Calculated properties

Formula	System	Theory	Remark	Result
amorphous oxide of Ga and Zn in the atomic ratio 2:1	Ga atom (bonded to 4 O; 3.72 Å from the defect) at interstitial H (charge +1; as a hydroxyl; nearest metals Ga at 2.4 Å, Zn at 2.5 Å, Zn at 2.6 Å, Ga at 2.7 Å and Ga at 3.0 Å)	r²SCAN	such values missed their lab check; a learned potential made the glass; includes a lasting rearrangement of the glass	quadrupole coupling C_Q of ⁷¹Ga 8.0 MHz; field-gradient asymmetry η 0.60
amorphous phase of InGaZnO₄ (3 K/ps quench)	Ga atom (bonded to 4 O; 3.27 Å from the defect) at an O vacancy with one H 4.4 Å away (charge +1; as H on metal; the missing O was bonded to 2 Ga and 1 Zn; the metals nearest to the vacant site are Ga at 1.8 Å, Ga at 2.0 Å, Zn at 2.7 Å, Zn at 2.9 Å and Zn at 3.2 Å)	HSE06 on r2SCAN geometries	such values missed their lab check; a learned potential made the glass	quadrupole coupling C_Q of ⁷¹Ga 15.3 MHz
amorphous oxide of In and Ga in the atomic ratio 1:2	Ga atom (bonded to 4 O; 3.55 Å from the defect) at an O vacancy (charge 0; the missing O was bonded to 3 Ga; nearest metals Ga at 1.5 Å, In at 2.2 Å, Ga at 2.8 Å, Ga at 2.9 Å and Ga at 3.4 Å)	HSE06 on r2SCAN geometries	such values missed their lab check; a learned potential made the glass; the sign means little, as η is near 1	quadrupole coupling C_Q of ⁷¹Ga -18.2 MHz
amorphous oxide of In and Ga in the atomic ratio 1:1	Ga atom (bonded to 4 O; to 5 O without the defect; 2.42 Å from the defect) at an O vacancy holding two H (charge 0; as two H on metals; the missing O was bonded to 3 Ga; nearest metals Ga at 1.6 Å, Ga at 2.1 Å, Ga at 2.4 Å, In at 3.3 Å and Ga at 3.4 Å)	r²SCAN	such values missed their lab check; a learned potential made the glass; includes a lasting rearrangement of the glass	quadrupole coupling C_Q of ⁷¹Ga 18.1 MHz; field-gradient asymmetry η 0.72
amorphous In-Ga-Zn oxide (In:Ga:Zn = 2:1:2)	Ga atom (bonded to 5 O at 1.86 to 2.07 Å), defect-free, quenched sample 5	r2SCAN with semicore states	such values missed their lab check; a learned potential made the glass	quadrupole coupling C_Q of ⁷¹Ga -10.3 MHz
amorphous In-Ga oxide (In:Ga = 1:5)	Ga atom (bonded to 4 O; 3.39 Å from the defect) at an O vacancy holding one H (charge +1; as H on metal; the missing O was bonded to 1 In and 2 Ga; nearest metals Ga at 2.0 Å, In at 2.1 Å, Ga at 3.0 Å, Ga at 3.1 Å and Ga at 3.6 Å)	LAK on r2SCAN geometries	such values missed their lab check; a learned potential made the glass	quadrupole coupling C_Q of ⁷¹Ga 22.2 MHz
amorphous In-Ga-Zn-O (In:Ga:Zn = 3:2:1)	Ga atom (bonded to 5 O; 3.77 Å from the defect) at interstitial H (charge -1; as H on metal; nearest metals Zn at 1.7 Å, Zn at 1.8 Å, Ga at 3.1 Å, Zn at 3.1 Å and Ga at 3.2 Å)	HSE06 on r2SCAN geometries	such values missed their lab check; a learned potential made the glass; usually not the lowest form at this charge	quadrupole coupling C_Q of ⁷¹Ga 9.8 MHz
amorphous oxide of Ga and Zn in the atomic ratio 1:2	Ga atom (bonded to 4 O at 1.80 to 1.88 Å), quenched, defect-free, sample ID 6	LAK on r2SCAN geometries	such values missed their lab check; a learned potential made the glass; the sign means little, as η is near 1	quadrupole coupling C_Q of ⁷¹Ga -11.8 MHz
amorphous In-Ga-Zn-O (In:Ga:Zn = 1:3:6)	Ga atom (bonded to 4 O; 2.59 Å from the defect) at interstitial H (charge -1; as a hydroxyl; nearest metals Zn at 2.3 Å, Zn at 2.5 Å, Ga at 2.6 Å, Ga at 2.6 Å and Zn at 2.7 Å)	HSE06 on r2SCAN geometries	such values missed their lab check; a learned potential made the glass; it may ionize in a larger cell; metals trap two of the electrons, and in HSE06 such forms are almost never as stable as charge +1	quadrupole coupling C_Q of ⁷¹Ga -19.1 MHz
Ga₂O₃ in the amorphous phase	Ga atom (neighbours O at 1.84, 1.84 and 1.94 Å; H at 1.54 Å; nearest metal Ga at 2.92 Å; 1.54 Å from the defect) at an O vacancy with one H 3.0 Å away (charge -1; as H on metal; the missing O was bonded to 3 Ga; the metals nearest to the vacant site are Ga at 1.5 Å, Ga at 1.8 Å, Ga at 2.3 Å, Ga at 3.2 Å and Ga at 3.5 Å)	HSE06 on r2SCAN geometries	such values missed their lab check; a learned potential made the glass; metals trap two of the electrons	quadrupole coupling C_Q of ⁷¹Ga -25.3 MHz; field-gradient asymmetry η 0.71
amorphous In-Ga-Zn-O (In:Ga:Zn = 1:1:2)	Ga atom (bonded to 4 O and 1 H; to 4 O without the defect; 1.76 Å from the defect) at interstitial H (charge -1; as H on metal; nearest metals Zn at 1.6 Å, Ga at 1.8 Å, Zn at 2.9 Å, Ga at 3.0 Å and Ga at 3.3 Å)	LAK on r2SCAN geometries	such values missed their lab check; a learned potential made the glass; usually not the lowest form at this charge; includes a lasting rearrangement of the glass	quadrupole coupling C_Q of ⁷¹Ga -10.9 MHz
amorphous oxide of In and Ga in the atomic ratio 2:1	Ga atom (bonded to 5 O at 1.88 to 1.96 Å), quenched, defect-free, sample ID 5	LAK on r2SCAN geometries	such values missed their lab check; a learned potential made the glass	quadrupole coupling C_Q of ⁷¹Ga 23.9 MHz